Computed values

DFT-r2SCAN run on (001)-oriented tetragonal Ba1 O12 Sr3 Ti4 surface (P4/mmm), outermost layer TiO₂, subsurface SrO, TiO₂, SrO, TiO₂ and SrO, from the bulk band edges finished: IP = 6.52 eV